First-principles data

When TlAgSe (space group P2<sub>1</sub>/m) is calculated with DFT (r2SCAN), the calculated energy gap is 0.61 eV. When HfRuTaO7 (space group P21/c) is calculated with r²SCAN+rVV10, the atomic volume is 10.3 Å³/atom. When the (114) surface of Sn4Ge (space group Imma) is calculated with DFT (r2SCAN), the E<sub>surf</sub> is 0.71 J/m^2. When ordered In<sub>0.25</sub>Ga<sub>0.75</sub>N (space group Cm) (light: 520, lifetime: 1, gap: HSE06, bands: semilocal, shift: -0.2) is calculated with a photovoltaic cell's simulation (drift-diffusion from r²SCAN and HSE06, with an input set by hand) (remark: with an input set by hand), the optical-to-electrical conversion efficiency under 520 nm laser irradiation is 59.8 %, the open-circuit voltage (V<sub>OC</sub>) at a laser wavelength of 520 nm is 1.65 V, the I<sub>sc</sub> per watt of incident laser power at 520 nm is 411 mA/W and the fill factor (FF) under a 520 nm laser is 88 %.